With optB88-vdW on rev-vdW-DF2 geometries, we obtain for an ordered monolayer of the thiol C8H18S (R-SH → RS* + ½ H2, R = octyl) on bare Pt(111) surface (areal density 5 nm⁻², 1-molecule supercell) (remark: not checked against measurements; noisy by about 0.05 eV) a work function of the surface without the monolayer of 5.99 eV.
With rev-vdW-DF2, we obtain for an ordered monolayer of the phosphonic acid C2H7O3P (R-PO(OH)2 → RPO3H* + ½ H2, R = ethyl) on bare Cu(100) (5.26 molecules per nm², 2 per cell) (remark: not checked against measurements) a work function of the surface without the monolayer of 4.81 eV.
Calculations on an ordered monolayer of the thiol C2H6S (R-SH → RS* + ½ H2, R = ethyl) on bare Ag(111) surface (areal density 4.63 nm⁻², 1-molecule supercell) with rev-vdW-DF2 (remark: not checked against measurements) yield a work function of the surface without the monolayer of 4.77 eV.
With optB88-vdW on rev-vdW-DF2 geometries, we obtain for an ordered monolayer of the thiol C10H5F17S (R-SH → RS* + ½ H2, R = 1H,1H,2H,2H-perfluorodecyl) on bare W(110) surface (areal density 2.36 nm⁻², 1-molecule supercell) (remark: not checked against measurements; noisy by about 0.05 eV) a work function of the surface without the monolayer of 5.06 eV.